Simulation summary

Q: What does r2SCAN+rVV10//rev-vdW-DF2 give for the reaction Al(CH3)3* → Al(CH3)2* + CH3* on Al/Rh-terminated RhAl(110) precovered with 3.0 PF3 per nm² (1.01 nm² cell) (remark: the same calculation in rev-vdW-DF2 missed its lab check on clean surfaces' barriers; the clean surface's value is doubtful)?
A: The change in apparent activation energy relative to the clean surface, both measured from the gas phase is 0.18 eV.

Q: What does optB88-vdW//rev-vdW-DF2 give for the reaction (CH3)3CNH2* → CH3C(CH2)(CH3)NH2* + H* on Ir(111) precovered with 1.9 (EtCp) per nm² (1.61 nm² cell) (remark: the same calculation in rev-vdW-DF2 missed its lab check on clean surfaces' barriers; the clean surface's cell may differ in width)?
A: The change in apparent activation energy relative to the clean surface, both measured from the gas phase is 0.45 eV.

Task: estimate the rev-vdW-DF2 result for the reaction SiH3N(CH3)2* → N(CH3)2* + SiH3* on Ni-terminated δ-Ni2Si(100) (axes b < a < c) precovered with 13.4 Si per nm² (1.05 nm² cell) (remark: this method missed its lab check on clean surfaces' barriers; the surface itself rearranges; it binds differently on the clean surface).
Answer: change in apparent activation energy relative to the clean surface, both measured from the gas phase 0.89 eV

Task: estimate the r2SCAN+rVV10//rev-vdW-DF2 result for N₂O* → NO* + N* on Rh(111) with 1.3 hfac ligands per nm² preadsorbed (1.57 nm² cell, hfac: hexafluoroacetylacetonate) (remark: the same calculation in rev-vdW-DF2 missed its lab check on clean surfaces' barriers; the slab's lower magnetic state isn't used; the clean surface's cell may differ in width).
Answer: change in apparent activation energy relative to the clean surface, both measured from the gas phase 0.12 eV